DFT results

crystal  space group  functional  atomic volume [Å3/atom]
O4OsRb2  #193  r2SCAN  17.8